DFT (r2SCAN) predicts that KLaHfO4 (P-421m) has a ΔE_f of -3.35 eV per atom. DFT (r2SCAN) predicts that spinel CdSc2S4 has a density of 3.51 g cm⁻³, a formation energy with respect to competing phases of -22 meV atom⁻¹ and a cohesive energy of the solid of 4.81 eV per atom. HSE (33% exact exchange) defect energies in mass action gives phosphorus-doped ZnTe with a dopant concentration of 10^19.6 cm⁻³, annealed at 400 °C after growth at 1000 °C, an anion share of 0.2 and a hydrogen partial pressure of 10^0 bar a base-10 logarithm of the hole concentration per cm³ of 19.56, a log10(compensating charge concentration [cm^-3]) of 18.34, a log₁₀ of the solute saturation concentration in cm⁻³ of 19.72 and a thermodynamic supersaturation of -0.0572 eV. r2SCAN, harmonic predicts that sodium lutetium gold sulfide (Na5Lu6AuS12) (C2) has a minimum optical phonon frequency at q = 0 (r2SCAN, imaginary given as negative) of 32 cm^-1, a r2SCAN frequency of the highest-lying Γ phonon before the LO-TO correction of 373 cm^-1, a lowest cell-doubling phonon frequency (r2SCAN, negative if imaginary) of 15 cm^-1, a largest-magnitude imaginary frequency in the r2SCAN phonon spectrum (shown as negative, 0 if none) of 0 cm^-1, a highest phonon frequency calculated with r2SCAN of 375 cm^-1 and a first moment of the normalized r2SCAN phonon density of states of 179 cm^-1.